Computed values

Al5 In1 Sb6 (space group Pm), Ge_{Sb} (site 6 of 6), 1/12 substitution
functional: PET-OMat-S (machine-learned potential)
energy of substitution: 0.61 eV

Sn1 Ti5 (space group Cmmm), (100) face, 6.0-Å-thick slab
functional: DFT-r2SCAN
electron work function: 3.90 eV

Ag2 Al9 Ti1 (space group P4/mmm), Au_{Ag}, 1/8 substitution
functional: r²SCAN+rVV10
remark: doubtful: it includes the strain energy of another functional's geometry
energy of substitution: -0.69 eV

Ag1 P3 Si2 (space group Cm)
functional: DFT-r2SCAN
mean atomic volume: 19.4 Å³ per atom

As1 Pd2 Te1 (space group P-6m2), (11-20) face, 4.0-Å-thick slab
functional: DFT-HSE06
calculated band gap: 0.00 eV

low-cristobalite AlPO4 (space group C2221), Zn substituting for Al, 1 in 4
functional: DFT (LDA)
remark: doubtful: it includes the strain energy of another functional's geometry
energy of substitution: 6.59 eV

ordered In0.6Al0.4P0.2Sb0.8 (space group R3m), (11-20) face, 8.8-Å-thick slab
functional: PBEsol+D3
ionization potential (IP): 4.77 eV

Mo5 Nb1 W6 (space group Immm), (001) face, 20.1-Å-thick slab
functional: DFT-r2SCAN
remark: doubtful
electronic DOS in a window of about ±0.2 eV centered on the Fermi energy: 0.574 states/eV per atom